DFT results

Cu on Hf's site in monoclinic HfO2 (P21/c) (charge 0, spin 1/2, about C1 symmetry, nucleus: Hf with 7 O at 2.06 to 2.16 Å, 2.06 Å from the atom with the most spin) was studied in hybrid DFT (HSE06) (remark: hardly checked against measurements for such a metal; a lower, rearranged state exists; the isotropic part lacks core polarization), where its ¹⁷⁷Hf A-tensor eigenvalue of smallest magnitude equals -22.6 MHz, its intermediate-magnitude principal value of the ¹⁷⁷Hf hyperfine tensor equals -24.4 MHz and its ¹⁷⁷Hf principal hyperfine coupling constant (largest in magnitude) equals -24.8 MHz.